{"compound": "tetragonal Cu2GaBO4", "space_group": "I-4", "method": "r²SCAN", "density [g/cm³]": 5.78, "energy above competing phases [meV/atom]": 183, "cohesive energy [eV/atom]": 5.01}
{"compound": "orthorhombic SmInS3", "space_group": "Pmc21", "method": "r2SCAN+rVV10", "shear modulus [GPa]": 33, "Young's modulus [GPa]": 86}
{"compound": "rhombohedral MgAg12Zn6", "space_group": "R-3", "method": "r²SCAN", "net magnetic moment [μB/atom]": 0.00}
{"compound": "monoclinic BaCa2(AsO4)2", "space_group": "C2/c", "method": "HSE", "calculated least direct gap [eV]": 5.88}
{"compound": "CaEuN2", "space_group": "C2/m", "method": "GGA-PBEsol", "energy to lift an f electron into the empty bands, in the Hubbard-I limit [eV]": 6.4}
{"compound": "hexagonal Er3Pd2CuIn3", "space_group": "P-62m", "method": "r²SCAN", "remark": "4f moments left out", "net magnetic moment [μB/atom]": 0.00}
{"compound": "orthorhombic perovskite terbium cobaltate", "system": "(100) surface plane", "method": "HSE06, as a correction to r2SCAN+rVV10", "remark": "about 0.3 eV more on a face of like energy; 4f levels left out", "ionisation energy by HSE06 [eV]": 7.30, "electron affinity by HSE06 [eV]": 4.16}
{"compound": "Ca3YPt4", "space_group": "I4/mmm", "system": "(102) surface", "method": "r²SCAN", "work function [eV]": 3.29}
{"compound": "monoclinic Sc4Te4Se", "space_group": "C2/m", "system": "(201) surface plane", "method": "r²SCAN", "work function [eV]": 4.00}
{"compound": "orthorhombic Y3Ni5Al19", "space_group": "Cmcm", "method": "r²SCAN", "volume [Å³/atom]": 16.0}
{"compound": "rhombohedral RhPd7", "space_group": "R-3m", "method": "r²SCAN", "formation energy [eV/atom]": 0.02}
{"compound": "monoclinic YScO2(O2)", "space_group": "Cm", "method": "r²SCAN", "calculated band gap [eV]": 4.10}